According to RPBE on rescaled r²SCAN geometries, O_i in PtAl2 (Fm-3m) (p(H2O) = p(H2) = 1 bar, assuming no compound formation) (remark: not checked against measurements; the lowest interstitial has a host atom off its site, which may take a high barrier to reach; in the undisturbed crystal it would dissolve less, bind to vacancies more strongly and perhaps move faster) has a log10 of the oxygen solubility (atoms per host atom) at 100 °C of -6.8, a log10 of the oxygen solubility (atoms per host atom) at 400 °C of -4.0 and a log10 of the oxygen solubility (atoms per host atom) at 800 °C of -2.6.